{"compound": "monoclinic MnAl6Si4O19", "space_group": "#11", "method": "r2SCAN+U", "E_f [eV atom⁻¹]": -3.06}
{"compound": "C33H34BLiN2O6", "space_group": "P1", "method": "r2SCAN+rVV10", "E_f [eV atom⁻¹]": -0.25}
{"compound": "cubic Co7Pt", "space_group": "#225", "method": "DFT (r2SCAN)", "E_f [eV atom⁻¹]": -0.01}
{"compound": "monoclinic RbNaOsCl6", "space_group": "#5", "method": "r2SCAN+rVV10", "E_f [eV atom⁻¹]": -1.35}
{"compound": "TiCo3Ga2", "space_group": "P-3m1", "method": "DFT (r2SCAN)", "E_f [eV atom⁻¹]": -0.39}
{"compound": "rhombohedral TiPd4Al3", "space_group": "#166", "method": "DFT (r2SCAN)", "E_f [eV atom⁻¹]": -0.81}
{"compound": "hexagonal Zr3RhIr2Ga3", "space_group": "#189", "method": "DFT (r2SCAN)", "E_f [eV atom⁻¹]": -0.94}
{"compound": "ScHfRuRh", "space_group": "P4mm", "method": "DFT (r2SCAN)", "E_f [eV atom⁻¹]": -0.94}
{"compound": "rhombohedral Rb3NpPu3S8", "space_group": "#166", "method": "r2SCAN+rVV10", "E_f [eV atom⁻¹]": -1.94}
{"compound": "monoclinic SmCuS2", "space_group": "#14", "method": "DFT (r2SCAN)", "E_f [eV atom⁻¹]": -1.62}
{"compound": "orthorhombic SiPBr", "space_group": "#31", "method": "r2SCAN+rVV10", "E_f [eV atom⁻¹]": -0.46}
{"compound": "Li4RhSiO6", "space_group": "C2", "method": "DFT (r2SCAN)", "E_f [eV atom⁻¹]": -2.11}
{"compound": "Li4HoSc3Se8", "space_group": "R-3m", "method": "DFT (r2SCAN)", "E_f [eV atom⁻¹]": -1.86}
{"compound": "tetragonal Sr2Pt3ZnSb4", "space_group": "#115", "method": "DFT (r2SCAN)", "E_f [eV atom⁻¹]": -0.78}
{"compound": "rhombohedral Y3MgZn4", "space_group": "#166", "method": "DFT (r2SCAN)", "E_f [eV atom⁻¹]": -0.35}
{"compound": "CaNi2GeAs", "space_group": "I4mm", "method": "DFT (r2SCAN)", "E_f [eV atom⁻¹]": -0.66}
{"compound": "monoclinic CdVO3F", "space_group": "#11", "method": "DFT (r2SCAN)", "E_f [eV atom⁻¹]": -2.33}
{"compound": "trigonal Mn4B2S6O25", "space_group": "#147", "method": "r2SCAN+U", "E_f [eV atom⁻¹]": -1.86}
{"compound": "monoclinic K2DyTmSe4", "space_group": "#10", "method": "r2SCAN+rVV10", "E_f [eV atom⁻¹]": -2.05}
{"compound": "Ti2TaZn6", "space_group": "P6/mmm", "method": "DFT (r2SCAN)", "E_f [eV atom⁻¹]": -0.16}
{"compound": "orthorhombic KGdCoO3", "space_group": "#63", "method": "r2SCAN+U", "E_f [eV atom⁻¹]": -2.29}
{"compound": "orthorhombic V5Cr6Mn", "space_group": "#65", "method": "DFT (r2SCAN)", "E_f [eV atom⁻¹]": 0.00}
{"compound": "monoclinic CaMg3Ir", "space_group": "#11", "method": "DFT (r2SCAN)", "E_f [eV atom⁻¹]": -0.23}
{"compound": "monoclinic RbBiZnO3", "space_group": "#11", "method": "DFT (r2SCAN)", "E_f [eV atom⁻¹]": -1.45}